Computed values

Compound  Case  Method  Remark  Change in zirconium 3d binding energy from its perfect-crystal value [eV]  Initial-state term of ΔEB(Zr 3d) (defective minus perfect crystal) [eV]  Final-state term of the Zr 3d CLS (referenced to the defect-free bulk) [eV]
monoclinic zirconia  V_Zr center, charge -4, atom: Zr with 7 O at 1.95 to 2.41 Å, 3.2 Å from the defect  r2SCAN ΔSCF  such values missed their lab check, which had only other elements  -1.02  -1.02  0.00